First-principles data

Calculations on a neutral Al-on-P antisite defect (AlP) (site 7 of 8) in monoclinic In3Al5P8 (indium aluminum phosphide) (No. 8) (32-atom simulation cell, with respect to the elemental phases) with PET-OMat-S (machine-learned potential) yield a defect formation energy of 3.46 eV.